Simulation summary

With HSE06, we obtain for cubic CaPt$_{2}$Y (Fm$\bar{3}$m) a density of states N(E) averaged over approximately E$_{F}$ ± 0.2 eV of 0.357 states/eV per atom and a mean Fermi speed of 9.594 10⁵ m/s.

Calculations on LaAs2O4I (P4/mmm) with r2SCAN yield a density of states N(E) averaged over approximately E$_{F}$ ± 0.2 eV of 0.061 states/eV per atom.